Calculated properties

Crystal, Space group, Case, Theory, Remark, Result
chlorinated monoclinic HfO₂(1̄11) bearing 2.3 terminal Cl nm⁻² and 6.9 bridging Cl nm⁻², -, "etch step *HfCl3 + *O + HF(g) + HF(g) → *HfCl3-F + *O-H + HF(g) (HF splitting its H-F bond over HfCl3 and O, with a second HF as the proton's relay), surface area of 1.31 nm² per cell", r2SCAN+rVV10, includes the strain of a crowded layer, "Hf-F distance at the transition state (a bond that the reaction forms) 2.20 Å; F-H distance at the transition state (a bond that the reaction forms) 1.14 Å; O-H distance at the transition state (a bond that the reaction forms) 1.22 Å; F-H distance at the transition state (a bond that the reaction breaks, shorter of two) 1.14 Å; F-H distance at the transition state (a bond that the reaction breaks, longer of two) 1.17 Å; lower bound on the transition state's imaginary frequency 854 cm-1"
"tetragonal ZrO₂:Ba,W (P42/nmc, 6.25% Ba and 6.25% W relative to all cations)", -, "zero pressure, one Zr₂₈Ba₂W₂O₆₄ SQS", LDA, "not checked against measurements; the tetragonal cell is distorted, and is tetragonal only on average", mean optical permittivity 5.60
amorphous SiO₂ with 4.1 OH per 100 Å² of surface, -, "reaction O-[C3H9Si]* + HfCpCl3 → O-Hf(C5H5)Cl2* + [C3H9Si]Cl (HfCpCl3 = trichloro(cyclopentadienyl)hafnium) at a full inhibitor layer of (dimethylamino)trimethylsilane (bound by SiMe3(NMe2) + H* → SiC3H9* + C2H7N; 2.8 per nm²), 1.45 nm² supercell, gas pressure 10 Pa", transition-state theory on HSE06-D3(BJ)//r2SCAN+rVV10, not checked against measurements; one patch of a glass that a learned potential made; the slab has a lower form; with estimated vibrations, Arrhenius activation energy of the reaction from the adsorbed state (250 °C) 1.97 eV; log10 of the rate constant of the reaction from the adsorbed state in s⁻¹ (250 °C) -7.6; log10 of the reverse rate constant in s⁻¹ (250 °C) -0.5; log10 of the reaction probability per collision (250 °C) -20.1
In-Zn-O in the amorphous phase (In:Zn at. ratio 5:1), -, "In atom (bonded to 5 O at 2.06 to 2.43 Å), quenched sample no. 2, free of defects", r2SCAN with semicore states, "such values missed their lab check, which had only other elements; a learned potential made the glass; the sign means little, as η is near 1", quadrupole coupling C_Q of ¹¹⁵In 297 MHz
thermal ALD of Rh on Rh(111) using Rh(C₂H₄)₂(acac) and O₂, -, "doses: 10 Pa for 2 s then 100 Pa for 10 s, with 5 s purges, acac: acetylacetonate", a mean-field microkinetic model on r2SCAN+rVV10//rev-vdW-DF2 (worse than guessing on published processes), "this model missed its lab check; depends on steps whose barriers are unknown; the model has no sink for the precursor's carbon, so any that stays limits growth; the slab's lower magnetic state isn't used; self-limited growth, with solid C favoured", net Rh growth per cycle (200 °C) 2.5 atoms/nm²
Si-terminated IrSi(011) slab (axes b < a < c) carrying adsorbed CH₂CHCH₂, -, -, rev-vdW-DF2, -, net Bader charge on the adsorbate -1.23 e; work function change on adsorption (one adsorbate per 1.57 nm²) -0.23 eV; highest harmonic wavenumber of the adsorbate 3004 cm-1
reaction Ru(tmm)* → Ru(CH2C(CH)CH2)* + H* on Ru(0001) precovered with 11.8 O per nm², -, "1.02 nm² cell, tmm: trimethylenemethane", r2SCAN+rVV10//rev-vdW-DF2, "the same calculation in rev-vdW-DF2 missed its lab check on clean surfaces' barriers; the layer rearranges into a higher form than its reference, and a lower one may exist", activation barrier from the adsorbed reactant 1.70 eV; reverse activation barrier from the separately adsorbed products 0.77 eV
amorphous In-Ga oxide (In:Ga = 1:2), -, "Ga atom (neighbours O at 1.78, 1.95 and 1.97 Å; nearest metal Ga at 2.92 Å; 4.09 Å from the defect) with the most spin in its sphere at an O vacancy (charge +1; the missing O was bonded to 1 In and 2 Ga; nearest metals Ga at 1.7 Å, In at 1.9 Å, Ga at 2.3 Å, In at 2.7 Å and Ga at 3.5 Å)", r2SCAN, a learned potential made the glass; this form is never the stable one in HSE06, net s spin on the atom (in its PAW sphere) 0.136 electrons; net p spin on the atom (in its PAW sphere) 0.105 electrons; net d spin on the atom (in its PAW sphere) 0.003 electrons
cubic platinum dialuminide (PtAl₂), No. 225, "CaF2 prototype, tensile axis ∥ [100], all other σij = 0", r2SCAN, this method missed its lab check; in r2SCAN an instability sets in before the peak, ideal tensile strength (first peak of the true stress) 39.0 GPa; ratio of the ideal strength to the Young's modulus 0.390
the reaction MoF2* → MoF* + F* on Si-terminated Mo3Si(110), -, -, r2SCAN+rVV10//rev-vdW-DF2, the same calculation in rev-vdW-DF2 missed its lab check, activation barrier from the adsorbed reactant 0.09 eV
amorphous In-Ga-Zn-O (In:Ga:Zn = 1:3:6), -, "O atom (bonded to 1 In, 1 Ga and 2 Zn; 2.97 Å from the defect) at interstitial H (charge -1; as H on metal; nearest metals Zn at 1.7 Å, In at 1.9 Å, Zn at 2.8 Å, Zn at 2.9 Å and Zn at 3.2 Å)", r2SCAN, such values missed their lab check; a learned potential made the glass; usually not the lowest form at this charge, quadrupole coupling C_Q of ¹⁷O -2.16 MHz; field-gradient asymmetry η 0.14
cubic carbon (C), No. 227, "substitutional molybdenum impurity (Mo_C), chemical potentials referenced to the elemental phases", HSE06, a hybrid suits this metal reservoir poorly; not checked against measurements, formation energy with Fermi level in mid gap 12.05 eV; most stable charge with Fermi level in mid gap 0.00 e; formation energy with Fermi level at valence band top (charge +2) 11.16 eV; formation energy with Fermi level at valence band top (charge +1) 11.29 eV; formation energy with Fermi level at valence band top (charge 0) 12.05 eV
interstitial oxygen in amorphous indium zinc oxide (In:Zn = 1:3), -, "at a site where it rests at charge 0 as a peroxide ion, with O bonded to Zn at 1.94 Å, In at 2.17 Å, and O bonded to Zn at 1.98 Å, In at 2.24 Å, In at 2.63 Å", DD-PBE0, "a learned potential made the glass; not checked against measurements, and a related check on crystals missed; a single hole may be bound too weakly; one site in one model", transition level below conduction band (0/-1) 0.50 eV; transition level above valence band (0/-1) 2.35 eV
atomic P on the Al/Rh-terminated RhAl(110) surface, -, "1.3 P atoms/nm², most stable site", rev-vdW-DF2, this method missed its lab check on pure metals, "adsorption energy (P taken from gaseous PH3 minus 3/2 H2, negative if exothermic) -0.76 eV"
amorphous Si₃N₄ with 4.3×10¹⁴ cm⁻² NH₂ and 4.3×10¹⁴ cm⁻² NH, -, "reaction HfI4 → HfI3* + I*, 1.16 nm² supercell, gas pressure 10 Pa", transition-state theory on r2SCAN+rVV10, "this method missed its lab check on sticking probabilities; includes a surface proton's move; its edge-sharing tetrahedra may be unusually reactive; one patch of a glass that a learned potential made; the product can fall back, so it assumes a further step that takes 1 s; the saddle may be that of another motion; the slab has a lower form; with estimated vibrations", "log10 of the net rate per site in s⁻¹, ignoring competing reactions (150 °C) -9.3; log10 of the net rate per site in s⁻¹, ignoring competing reactions (250 °C) -5.3; log10 of the net rate per site in s⁻¹, ignoring competing reactions (350 °C) -2.6; log10 of the net rate per site in s⁻¹, ignoring competing reactions (450 °C) -1.9"
HF(ads) → F(ads) + H(ads) on Mo(321) with 10.8 F atoms per nm² preadsorbed, -, in-plane cell area 1.11 nm², RPBE//rev-vdW-DF2, "the barrier may be too high, as the path starts above the reactants' lowest state; it binds differently on the clean surface", "energy of the transition state less that on the clean surface, both relative to the gas 0.98 eV"
amorphous SiO₂/amorphous InGaZnO₄ heterostructure, -, O atom (bonded to 1 Si at 1.61 Å and 1 In at 2.00 Å with an angle of 132°; 1.8 Å from the defect's centre; 0.9 Å into the amorphous SiO2 from the interface) at an O vacancy with added 2 H (charge +2; 1.0 Å into the amorphous SiO2 from the interface) in a stack, HSE06 ΔSCF, atoms' shifts narrowly missed their lab check; one small model of the interface; includes a wider rearrangement of the stack; includes this model's interface dipole, core-level O 1s binding-energy shift (relative to the mean line inside the amorphous InGaZnO4 without the defect) 1.40 eV
amorphous In-Ga-Zn-O (In:Ga:Zn = 4:2:3), -, "O atom (bonded to 3 In and 1 Zn; 2.53 Å from the defect) at an O vacancy (charge 0; the missing O was bonded to 4 In; nearest metals In at 2.2 Å, In at 2.2 Å, In at 2.4 Å, In at 2.4 Å and In at 3.1 Å)", r2SCAN, such values missed their lab check; a learned potential made the glass, quadrupole coupling C_Q of ¹⁷O 5.51 MHz; field-gradient asymmetry η 0.49
amorphous InGaZnO4, -, "Zn atom (bonded to 5 O; 3.91 Å from the defect) at an O vacancy holding two H (charge 0; as two H on metals; the missing O was bonded to 3 In and 1 Ga; nearest metals Ga at 1.7 Å, In at 2.1 Å, In at 2.3 Å, In at 2.6 Å and Zn at 3.4 Å)", LAK on r2SCAN geometries, such values missed their lab check; a learned potential made the glass, quadrupole coupling C_Q of ⁶⁷Zn 13.7 MHz
zincblende boron nitride, -, "carbon substituting for boron (C_B), defect charge +1, concentration 1e20 cm⁻³, carrier-phonon scattering not included", PBEsol (partly with r2SCAN force constants) + T-matrix and Boltzmann transport, the same calculation in r2SCAN missed its lab check on dopants that give free carriers; the defect's scattering is probably a little low, lattice thermal conductivity at 200 K 1640 W/(m K); lattice thermal conductivity at 400 K 600 W/(m K); lattice thermal conductivity at 600 K 420 W/(m K)
amorphous Al2O3 with 7.2 OH per nm², -, "reaction O-H* + MoCl5 → O-MoCl4* + HCl at a full inhibitor layer of iodoethane (bound by EtI + H* → C2H5* + HI; 4.5 per nm²), 1.11 nm² cell, gas at 10 Pa", transition-state theory on r2SCAN+rVV10, "not checked against measurements; from a constrained structure, not a true saddle; one patch of a glass that a learned potential made; the slab has a lower form; with estimated vibrations", "log10 of the net rate per site in s⁻¹, ignoring competing reactions (250 °C) -5.9; log10 of the net rate per site in s⁻¹, ignoring competing reactions (400 °C) -5.1; log10 of the net rate per site in s⁻¹, ignoring competing reactions (550 °C) -4.6"
H/Si(001)-(2×1), -, "reaction Ge2H6(g) + H* → GeH3* + GeH4(g) (exchange with a surface group; the molecule's Ge atom gives one of its own H atoms to the leaving group, and takes the surface's) at a surface Ge atom next to Si, A = 2.36 nm² per surface cell", r2SCAN+rVV10, not checked against measurements, "adsorption energy before reaction (negative if bound) -0.35 eV; reaction energy (from the separated reactants to the separated products) -0.27 eV; reaction energy (from the separated reactants to the adsorbed products, before desorption) -0.47 eV; desorption energy of the gaseous product 0.20 eV"
cleavage of the Si-O bond in Si(SiH₃)₃-OH (Si cluster model) by aqueous H₃PO₄, -, "adduct-free direct pathway, 1 M etchant, 3 added explicit waters", r2SCAN-D4/SMD//B3LYP-D4, this method missed its lab check; the change with temperature is unreliable, "log10 of the Eyring rate per bond in s⁻¹ (80 °C, 1 mol/L of etchant) 2.4; log10 of the Eyring rate per bond in s⁻¹ (160 °C, 1 mol/L of etchant) 2.5"
La2CuGe6, Amm2, "r2SCAN structure, axes b < a < c", r2SCAN + Boltzmann transport with a constant mean free path, this method missed its lab check; so anisotropic that a polycrystal's value can lie far from the mean, ordinary weak-field Hall coefficient at 295 K (negative if electron-like) (field along a) 7.99 ×10⁻¹⁰ m³/C; ordinary weak-field Hall coefficient at 295 K (negative if electron-like) (field along b) 14.4 ×10⁻¹⁰ m³/C; ordinary weak-field Hall coefficient at 295 K (negative if electron-like) (field along c) 8.35 ×10⁻¹⁰ m³/C; ordinary weak-field Hall coefficient at 295 K (negative if electron-like) (averaged over directions) 10.2 ×10⁻¹⁰ m³/C